Computed values

Q: What does DFT (PBEsol) give for Ni7Fe (space group Fm-3m)?
A: The formation energy is 0.0 eV/atom.

Task: estimate the BLYP result for Au5Pd (space group Cmmm) (remark: doubtful: it includes the strain energy of another functional's geometry).
Answer: formation energy 0.0 eV/atom

Q: What does hybrid DFT (HSE06) give for TiSi3C4 (space group Cm)?
A: The formation energy is -0.2 eV/atom.

Task: estimate the DFT (PBEsol) result for SrCaAuCu (space group Amm2).
Answer: formation energy -0.4 eV/atom

Task: estimate the WC result for Sn2AgCdSr (space group I-4m2).
Answer: formation energy -0.4 eV/atom

Task: estimate the DFT (r2SCAN) result for GaNaGeSeS3 (space group P1).
Answer: formation energy -0.8 eV/atom

Q: What does PET-OMat-S (machine-learned potential) give for ordered Cd0.25Mg0.75S0.75Se0.25 (space group R3m)?
A: The formation energy is -1.2 eV/atom.

Task: estimate the DFT-LDA result for AgAl3Sc2Se8 (space group Imm2).
Answer: formation energy -1.0 eV/atom

Q: What does LAK give for SnPb2SrO (space group P4/mmm)?
A: The formation energy is -0.9 eV/atom.

Task: estimate the DFT (r2SCAN) result for PtNbSi (space group P63mc).
Answer: formation energy -0.7 eV/atom

Q: What does BLYP give for ScY3Ga2N6 (space group P3m1) (remark: doubtful: it includes the strain energy of another functional's geometry)?
A: The formation energy is -1.1 eV/atom.

Task: estimate the DFT (PBEsol) result for SrTiGe (space group P4/nmm).
Answer: formation energy -0.5 eV/atom

Task: estimate the AM05 result for Sn3Cu2Sc3 (space group P-62m).
Answer: formation energy -0.5 eV/atom

Task: estimate the hybrid DFT (HSE06) result for CuMoTiHf (space group P4mm).
Answer: formation energy -0.1 eV/atom

Task: estimate the DFT-LDA result for In3Rh2 (space group P-3m1).
Answer: formation energy -0.4 eV/atom

Task: estimate the RPA@r2SCAN result for Mg3GeO (space group Pm-3m).
Answer: formation energy -1.2 eV/atom

Task: estimate the r2SCAN+D3(BJ) result for In3ZnPTe4 (space group P1).
Answer: formation energy -0.5 eV/atom

Q: What does OFR2 give for SnNiCa (space group P4/nmm)?
A: The formation energy is -0.5 eV/atom.

Q: What does PET-OMAD-S (machine-learned potential) give for RuLuNaH6 (space group F-43m)?
A: The formation energy is -0.4 eV/atom.

Task: estimate the MACE-MPA-0 (machine-learned potential) result for Ni4Nb (space group I4/m).
Answer: formation energy -0.2 eV/atom

Q: What does r2SCAN+SOC give for GePbSi2C3Sn (space group Cm)?
A: The formation energy is 0.6 eV/atom.

Q: What does r2SCAN-L give for ordered Ba0.5Ca0.5Se0.5S0.5 (space group P1)?
A: The formation energy is -2.3 eV/atom.

Q: What does PET-OMat-S (machine-learned potential) give for Cu5Ni (space group P2/m)?
A: The formation energy is 0.0 eV/atom.

Task: estimate the optB86b-vdW result for Ca5TeSe4 (space group Immm) (remark: doubtful: it includes the strain energy of another functional's geometry).
Answer: formation energy -2.0 eV/atom

Q: What does DFT (r2SCAN) give for SnSi5N8 (space group Pm)?
A: The formation energy is -0.9 eV/atom.

Task: estimate the hybrid DFT (HSE06) result for ZnLiKTe2 (space group I-4m2).
Answer: formation energy -1.0 eV/atom

Task: estimate the WC result for Ba4Zr3O10 (space group I4/mmm).
Answer: formation energy -3.3 eV/atom

Q: What does SOGGA give for Al6MoNb (space group P4/mmm)?
A: The formation energy is -0.3 eV/atom.

Task: estimate the DFT (PBEsol) result for AgNaBeSiSe4 (space group I-4).
Answer: formation energy -0.6 eV/atom

Q: What does PET-MAD-S 1.6 (machine-learned potential) give for ordered Sr0.5Ca0.5F2 (space group I41/amd)?
A: The formation energy is -4.3 eV/atom.

Q: What does DFT-LDA give for Ca2RbBO3Br2 (space group R32)?
A: The formation energy is -2.7 eV/atom.

Task: estimate the r2SCAN-L result for CdAgCuGeTe4 (space group I-4).
Answer: formation energy -0.2 eV/atom